Computed values

| formula | system | theory | remark | result |
|---|---|---|---|---|
| amorphous SiO2 with 4.1 OH per nm² | phenylphosphonic acid adsorbed, 1.45 nm² cell, gas at 10 Pa | transition-state theory on r2SCAN+rVV10 | not checked against measurements; one patch of a glass that a learned potential made; the slab has a lower form | log10 of the equilibrium fractional coverage by the intact molecule at 250 °C, ignoring reactions -0.4 |
| Ru (0001), bare | tricarbonyl(2,3-dimethylbutadiene)ruthenium adsorbed on a full inhibitor layer of 3-hexyne (bound by hexyne → C6H9* + ½ H2; 3.2 per nm²), less one molecule per cell,, 1.57 nm² supercell, gas pressure 10 Pa | transition-state theory on r2SCAN+rVV10 | not checked against measurements; the adsorbed precursor has a lower state, perhaps behind a barrier; with estimated vibrations | log10 of the equilibrium fractional coverage by the intact molecule at 250 °C, ignoring reactions -10.1 |
| amorphous InGaZnO4 with 6.9 OH per nm² | HfCl4 adsorbed on a full inhibitor layer of butanethiol (bound by BuSH + OH* → C4H9S* + H2O; 5.2 per nm²), 1.16 nm² cell, gas at 10 Pa | transition-state theory on rev-vdW-DF2//r2SCAN+rVV10 | not checked against measurements; one patch of a glass that a learned potential made; the slab has a lower form; with estimated vibrations | log10 of the equilibrium fractional coverage by the intact molecule at 250 °C, ignoring reactions -13.0 |
| β-Si3N4(0001) with 6.0 OH and 6.0 NH per nm² | bis(2,4-dimethylpentadienyl)ruthenium adsorbed, 1.50 nm² cell, gas at 10 Pa | transition-state theory on optB88-vdW//r2SCAN+rVV10 | not checked against measurements; the slab has a lower form | log10 of the equilibrium fractional coverage by the intact molecule at 250 °C, ignoring reactions -4.9 |
| Pt (111), bare | MoCl5 adsorbed on a full inhibitor layer of acetic acid (bound by AcOH → C2H3O2* + ½ H2; 7.2 per nm²), less one molecule per cell,, 1.67 nm² supercell, gas pressure 10 Pa | transition-state theory on optB88-vdW//r2SCAN+rVV10 | not checked against measurements; each molecule is taken to wait as the bound ion; the adsorbed precursor is ionized, so this holds only at about one per cell; with estimated vibrations | log10 of the equilibrium fractional coverage by the intact molecule at 400 °C, ignoring reactions -2.9 |
| W (110), bare | (benzene)(1,3-cyclohexadiene)ruthenium adsorbed, 1.13 nm² supercell, gas pressure 10 Pa | transition-state theory on rev-vdW-DF2//r2SCAN+rVV10 | this method missed its lab check on desorption; crowded by its periodic images; the adsorbed molecule has a nearly broken bond | log10 of the equilibrium fractional coverage by the intact molecule at 250 °C, ignoring reactions 0.0 |
| disordered RuO₂ layer on Ru(0001), with 3.8 OH per nm² (a model of ruthenium's native oxide) | MoCl5 adsorbed on a full inhibitor layer of bis(dimethylamino)dimethylsilane (bound by SiMe2(NMe2)2 + H* → SiC4H12N* + C2H7N; 1.9 per nm²), less one molecule per cell,, 1.57 nm² supercell, gas pressure 10 Pa | transition-state theory on r2SCAN+rVV10 | not checked against measurements; its electronic state is in doubt; one patch of a glass that a learned potential made; with estimated vibrations | log10 of the equilibrium fractional coverage by the intact molecule at 400 °C, ignoring reactions 0.0 |
| bare TiN(100) surface | tricarbonyl(cycloheptatriene)molybdenum adsorbed on a full inhibitor layer of butanal (bound by butanal → C4H7O* + ½ H2; 5.6 per nm²), less one molecule per cell,, 1.78 nm² supercell, gas pressure 10 Pa | transition-state theory on r2SCAN+rVV10 | not checked against measurements; with estimated vibrations | log10 of the equilibrium fractional coverage by the intact molecule at 250 °C, ignoring reactions -8.5 |
| amorphous Ta2O5 with 4.7 OH per nm² | tricarbonyl(trimethylenemethane)ruthenium adsorbed on a full inhibitor layer of (dimethylamino)trimethylsilane (bound by SiMe3(NMe2) + H* → SiC3H9* + C2H7N; 3.9 per nm²), less one molecule per cell,, 1.27 nm² cell, gas at 10 Pa | transition-state theory on ωB97M-V//r2SCAN+rVV10 | not checked against measurements; one patch of a glass that a learned potential made; the slab has a lower form; with estimated vibrations | log10 of the equilibrium fractional coverage by the intact molecule at 250 °C, ignoring reactions -9.5 |
| amorphous TiO₂ surface with an OH density of 4.1 nm⁻² | tetrakis(dimethylamido)hafnium adsorbed on a full inhibitor layer of aniline (bound by aniline + OH* → C6H6N* + H2O; 2.7 per nm²), 1.46 nm² supercell, gas pressure 10 Pa | transition-state theory on optB88-vdW//r2SCAN+rVV10 | not checked against measurements; one patch of a glass that a learned potential made; with estimated vibrations | log10 of the equilibrium fractional coverage by the intact molecule at 250 °C, ignoring reactions 0.0 |
| Cu2O(100) with 5.6 bridging OH per nm² (a model of copper's native oxide), carrying the product of O-H* + MoCl5 → O-MoCl4* + HCl | H2 adsorbed, 1.43 nm² cell, gas at 10 Pa | transition-state theory on HSE06-D3(BJ)//r2SCAN+rVV10 | not checked against measurements; its electronic state is in doubt | log10 of the equilibrium fractional coverage by the intact molecule at 250 °C, ignoring reactions -9.0 |
| hydroxylated monoclinic ZrO2(-111), with 4.5 bridging OH per nm² | MoO2Cl2 adsorbed on a full inhibitor layer of butanal (bound by butanal + H* → C4H9O*; 3.0 per nm²), 1.33 nm² cell, gas at 10 Pa | transition-state theory on r2SCAN+rVV10 | not checked against measurements; it binds more strongly between the inhibitors; rates may be too high at low temperature; with estimated vibrations | log10 of the equilibrium fractional coverage by the intact molecule at 400 °C, ignoring reactions -3.8 |